DFT results

Formula & Functional & Remark & ΔE$_{rxn}$ (species adsorbed separately) [eV] \\
\hline
surface reaction CHNH_ads → HCN_ads + H_ads on single-crystal Mo(321) & RPBE//rev-vdW-DF2 & not checked against measurements & -0.81 \\
reaction cyclo[C(CH2CH3)(Si)CHCHCHCH]* → (EtCp)* + Si* on Ni/Si-terminated NiSi(111) & RPBE//rev-vdW-DF2 & not checked against measurements & -0.74 \\